First-principles data

Ge9Si25P2 [Cm] (small pair separation) was studied in r²SCAN (remark: doubtful), where its interaction energy of the pair (negative for attraction) equals -0.238 eV.
Within PET-OMat-S (machine-learned potential), Al12Ga6P3Si2As13 [P3] (far configuration) is found to have an interaction energy of the pair (negative for attraction) of 0.075 eV.
Within r²SCAN, ZrSn3AsTe7 [Cm] (far pair) (remark: doubtful: it includes the strain energy of another functional's geometry) is found to have an interaction energy of the pair (negative for attraction) of 0.480 eV.
Within SevenNet-l3i5+D3(BJ) (machine-learned potential), Sr8H8Br7Cl [C2/m] (close pair) is found to have an interaction energy of the pair (negative for attraction) of -0.009 eV.
Ta2K4Sb2O11N [Amm2] (small pair separation) was studied in r²SCAN (remark: doubtful: it includes the strain energy of another functional's geometry), where its interaction energy of the pair (negative for attraction) equals -0.663 eV.
Tl6SeI5 [P1] (middle pair) was studied in r²SCAN (remark: doubtful: it includes the strain energy of another functional's geometry), where its interaction energy of the pair (negative for attraction) equals -0.745 eV.
Within GGA-PBEsol, Nb8As5P2Se [P1] (close pair) (remark: doubtful: it includes the strain energy of another functional's geometry) is found to have an interaction energy of the pair (negative for attraction) of 0.057 eV.
Within GGA-PBEsol, Pb5AlS2Se2Te2 [Cm] (small pair separation) (remark: doubtful) is found to have an interaction energy of the pair (negative for attraction) of 0.043 eV.
In6CdAs4Sb3 [P1] (far configuration) was studied in PET-MAD-S 1.6 (machine-learned potential), where its interaction energy of the pair (negative for attraction) equals 0.186 eV.
Si8Ge7S [Cm] (middle dopant pair) was studied in CHGNet 0.3.0 (machine-learned potential) (remark: doubtful: it relaxed to a cell whose proportions differ from the given one's by over 8%), where its interaction energy of the pair (negative for attraction) equals -0.005 eV.
AlHf5N8 [I-4m2] (far configuration) was studied in MACE-MPA-0 (machine-learned potential), where its interaction energy of the pair (negative for attraction) equals 0.657 eV.
Ti6Si6C11As [Cm] (small pair separation) was studied in GGA-PBE (remark: doubtful: it includes the strain energy of another functional's geometry), where its interaction energy of the pair (negative for attraction) equals -0.738 eV.
Within rev-vdW-DF2, Te8I [C2] (far configuration) (remark: doubtful: the cells may differ in a second way, such as a distortion that only some of them made, so their differences needn't come from the stated change) is found to have an interaction energy of the pair (negative for attraction) of -0.197 eV.
In8RuP6As3 [Cm] (close pair) was studied in GGA-PBEsol (remark: doubtful), where its interaction energy of the pair (negative for attraction) equals -0.356 eV.
Al2B12CN13 [P1] (far pair) was studied in r2SCAN+rVV10 (remark: doubtful: it includes the strain energy of another functional's geometry), where its interaction energy of the pair (negative for attraction) equals -0.517 eV.
Ge3Si3SeN7 [R3] (small pair separation) was studied in GGA-PBEsol, where its interaction energy of the pair (negative for attraction) equals -2.495 eV.
Li8BC7 [C2/m] (far configuration) was studied in SevenNet-0 (machine-learned potential), where its interaction energy of the pair (negative for attraction) equals 0.019 eV.
Within AM05, Nb2Zr4CN5 [P2/m] (small pair separation) (remark: doubtful: it includes the strain energy of another functional's geometry) is found to have an interaction energy of the pair (negative for attraction) of 0.110 eV.
PbGa9Pd2 [P1] (small pair separation) was studied in PET-OMAD-S (machine-learned potential), where its interaction energy of the pair (negative for attraction) equals -1.293 eV.
Within r²SCAN, Al8GeP7 [P-4m2] (far configuration) (remark: doubtful: it includes the strain energy of another functional's geometry) is found to have an interaction energy of the pair (negative for attraction) of -0.231 eV.
Within SCAN, Zn2Mg4O5Cl [P3m1] (far configuration) (remark: doubtful: it includes the strain energy of another functional's geometry) is found to have an interaction energy of the pair (negative for attraction) of 0.414 eV.
Si5PC2 [Cm] (small pair separation) was studied in AM05 (remark: doubtful: it includes the strain energy of another functional's geometry), where its interaction energy of the pair (negative for attraction) equals -0.930 eV.
AlGe10Si [P1] (far configuration) was studied in GFN1-xTB (tight binding), where its interaction energy of the pair (negative for attraction) equals 0.024 eV.
Hf12As2S19Se3 [P1] (close pair) was studied in GGA-PBE (remark: doubtful: it includes the strain energy of another functional's geometry), where its interaction energy of the pair (negative for attraction) equals -1.037 eV.
In8O11N [P1] (small pair separation) was studied in LDA (remark: doubtful: the cells may differ in a second way, such as a distortion that only some of them made, so their differences needn't come from the stated change), where its interaction energy of the pair (negative for attraction) equals -0.146 eV.